Computed values

Q: What does r2SCAN give for a Si substitutional on Al complexed with H in an interstitial position (Si_Al–H_i) in alpha-Al2O3 (R-3c, no. 167) (q = 0) (remark: such values missed their lab check, which had only other elements)?
A: The Al 2p initial-state CLS (binding-energy scale, perfect-crystal reference) of one atom at a distance of 5.6 Å from the defect centre is -0.41 eV.

Task: estimate the r2SCAN result for a B substitutional on Al complexed with a C substitutional on N (B_Al–C_N) in w-AlN (q = -1) (remark: such values missed their lab check, which had only other elements).
Answer: initial-state Al 2p BE shift vs. the perfect crystal (avg. of 3 atoms, 2.4 Å from defect center) -1.01 eV, Al 2p initial-state CLS (binding-energy scale, perfect-crystal reference) of one atom at a distance of 2.8 Å from the defect centre -0.36 eV, initial-state Al 2p BE shift vs. the perfect crystal (avg. of 2 atoms, 3.1 Å from defect center) -0.36 eV, initial-state Al 2p BE shift vs. the perfect crystal (avg. of 2 atoms, 3.2 Å from defect center) -0.42 eV and initial-state Al 2p BE shift vs. the perfect crystal (avg. of 2 atoms, 3.5 Å from defect center) -0.41 eV